Task: estimate the LAK on r²SCAN geometries result for an O atom (bonded to 2 Ga and 1 Zn; to 1 In, 2 Ga and 1 Zn without the defect; 3.90 Å from the defect) at interstitial H (charge -1; as a hydroxyl; nearest metals Zn at 2.3 Å, Zn at 2.6 Å, Zn at 2.6 Å, In at 2.7 Å and Zn at 2.9 Å) in a-InGaZnO$_{4}$ (cooling rate 3 K/ps) (remark: such values missed their lab check; a learned potential made the glass; metals trap two of the electrons, and in HSE06 such forms are almost never as stable as charge +1; includes a lasting rearrangement of the glass).
Answer: quadrupole coupling C_Q of ¹⁷O 5.01 MHz

Task: estimate the HSE06 on r²SCAN geometries result for an O atom (bonded to 4 In; 3.88 Å from the defect) at an O vacancy holding two H (charge +2; as one H on metal and a hydroxyl; the missing O was bonded to 4 In; nearest metals In at 2.1 Å, In at 2.3 Å, In at 2.6 Å, In at 2.6 Å and In at 3.3 Å) in amorphous In-Ga-Zn oxide (In:Ga:Zn = 4:2:3) (remark: such values missed their lab check; a learned potential made the glass).
Answer: quadrupole coupling C_Q of ¹⁷O 3.41 MHz

Q: What does LAK on r²SCAN geometries give for an O atom (bonded to 1 In, 1 Ga and 1 Zn at 1.82 to 2.13 Å) in amorphous multicomponent oxide with In, Ga and Zn cations in a mole ratio of 2:1:2 (pristine, quenched model 2) (remark: such values missed their lab check; a learned potential made the glass)?
A: The quadrupole coupling C_Q of ¹⁷O is 4.81 MHz.

Task: estimate the r²SCAN result for an O atom (bonded to 1 In, 1 Ga and 2 Zn; 3.36 Å from the defect) at an O vacancy holding one H (charge -1; as H on metal; the missing O was bonded to 3 Ga; nearest metals Ga at 1.5 Å, Ga at 1.6 Å, Ga at 2.1 Å, Ga at 2.7 Å and Ga at 3.4 Å) in amorphous In-Ga-Zn oxide (In:Ga:Zn = 1:4:1) (remark: such values missed their lab check; a learned potential made the glass; metals trap two of the electrons, and in HSE06 such forms are almost never as stable as charge +1).
Answer: quadrupole coupling C_Q of ¹⁷O -1.98 MHz and field-gradient asymmetry η 0.73

Q: What does LAK on r²SCAN geometries give for an O atom (bonded to 4 In; 3.08 Å from the defect) at an O vacancy (charge 0; the missing O was bonded to 1 In and 2 Ga; nearest metals Ga at 1.6 Å, In at 1.7 Å, Ga at 2.4 Å, Zn at 2.6 Å and In at 3.4 Å) in amorphous multicomponent oxide with In, Ga and Zn cations in a mole ratio of 3:1:1 (remark: such values missed their lab check; a learned potential made the glass)?
A: The quadrupole coupling C_Q of ¹⁷O is 1.88 MHz.

Task: estimate the LAK on r²SCAN geometries result for an O atom (bonded to 2 In and 1 Ga; to 3 In and 1 Ga without the defect; 3.63 Å from the defect) at interstitial H (charge -1; as a hydroxyl; nearest metals Zn at 2.6 Å, In at 2.8 Å, In at 2.9 Å, In at 3.1 Å and In at 3.1 Å) in amorphous multicomponent oxide with In, Ga and Zn cations in a mole ratio of 5:1:3 (remark: such values missed their lab check; a learned potential made the glass; metals trap two of the electrons, and in HSE06 such forms are almost never as stable as charge +1; includes a lasting rearrangement of the glass).
Answer: quadrupole coupling C_Q of ¹⁷O -4.45 MHz

Task: estimate the LAK on r²SCAN geometries result for an O atom (bonded to 3 Ga; 3.89 Å from the defect) at interstitial H (charge -1; as a hydroxyl; nearest metals Ga at 2.5 Å, Ga at 2.5 Å, Zn at 2.9 Å, Ga at 3.0 Å and Ga at 3.2 Å) in a-Ga-Zn-O (cation ratio Ga:Zn = 2:1) (remark: such values missed their lab check; a learned potential made the glass; metals trap two of the electrons, and in HSE06 such forms are almost never as stable as charge +1; includes a lasting rearrangement of the glass).
Answer: quadrupole coupling C_Q of ¹⁷O 4.64 MHz

Task: estimate the HSE06 on r²SCAN geometries result for an O atom (bonded to 3 In and 1 Zn at 2.02 to 2.17 Å) in amorphous multicomponent oxide with In, Ga and Zn cations in a mole ratio of 1:1:2 (pristine, quenched model 2) (remark: such values missed their lab check; a learned potential made the glass).
Answer: quadrupole coupling C_Q of ¹⁷O -1.13 MHz